DFT results

freestanding (001)-oriented ZrO2 thin film 5 cation layers thick, cut from the ferroelectric orthorhombic Pca2_1 phase, polar axis c, bare, faces named by its polarization as cut by r2SCAN+rVV10 (remark: not checked against measurements; the film left that phase as it relaxed, and what it became depends on the search) → average bond length d_avg in cation layer 1 counted from the face on the positive side of the polarization 2.065 Å, average bond length d_avg in cation layer 2 counted from the face on the positive side of the polarization 2.127 Å, average bond length d_avg in cation layer 3 counted from the face on the positive side of the polarization 2.141 Å, average bond length d_avg in cation layer 4 counted from the face on the positive side of the polarization 2.143 Å, average bond length d_avg in cation layer 5 counted from the face on the positive side of the polarization 2.055 Å
freestanding (001)-oriented HfO2 thin film 6 cation layers thick, cut from the ferroelectric orthorhombic Pca2_1 phase, polar axis c, 1×2 cell, with 3 × (F⁻ added on the positive face and O replaced by F on the negative face) per 52 Å² cell by r2SCAN+rVV10 (remark: not checked against measurements; it may have no barrier to the lower form; only metastable) → average bond length d_avg in cation layer 1 counted from the face on the positive side of the polarization 2.072 Å, average bond length d_avg in cation layer 2 counted from the face on the positive side of the polarization 2.131 Å, average bond length d_avg in cation layer 3 counted from the face on the positive side of the polarization 2.130 Å, average bond length d_avg in cation layer 4 counted from the face on the positive side of the polarization 2.130 Å, average bond length d_avg in cation layer 5 counted from the face on the positive side of the polarization 2.128 Å, average bond length d_avg in cation layer 6 counted from the face on the positive side of the polarization 2.065 Å
a free-standing (010) film of 6 cation layers cut from polar orthorhombic (Pca21) Hf0.5Zr0.5O2, polar axis c, Hf and Zr in alternate planes, with 1 × (O replaced by 2 Cl) on each face per 27 Å² cell by r2SCAN+rVV10 (remark: not checked against measurements) → mean cation–anion bond length in cation layer 1 (numbered from the surface, average of the two faces) 2.210 Å, mean cation–anion bond length in cation layer 2 (numbered from the surface, average of the two faces) 2.141 Å, mean cation–anion bond length in cation layer 3 (numbered from the surface, average of the two faces) 2.140 Å
free-standing brookite TiO2 nanosheet with (010) faces and 3 cation layers, indexed on a 9.2 × 5.4 × 5.1 Å cell, bare by r2SCAN+rVV10 (remark: not checked against measurements) → mean cation–anion bond length in cation layer 1 (numbered from the surface, average of the two faces) 1.869 Å, mean cation–anion bond length in cation layer 2 (numbered from the surface, average of the two faces) 1.924 Å